Crystal & Space group & System & Functional & Remark & a$_{iso}$(¹⁷O) [MHz] & ¹⁷O axial hyperfine parameter b with A∥ = a + 2b [MHz] & Quadrupolar coupling constant χ of oxygen-17 [MHz] & Asymmetry parameter of the electric-field-gradient (EFG) tensor & Spin-up minus spin-down electron count in the atom's Voronoi cell [electrons] & p-orbital spin population in the atom's PAW sphere [electrons] \\
\hline
alpha-quartz SiO$_{2}$ & P3$_{2}$21 & Al-B pair (AlSi–BSi), charge -1, spin 1/2, about C1 symmetry, nucleus: O with 1 Si at 1.57 Å and 1 Al at 1.70 Å, 2.84 Å from the atom with the most spin & HSE06 & HSE06, which gave the structure, may spread the hole too far & -1.47 & -4.80 & -3.74 & 0.41 & 0.025 & 0.023 \\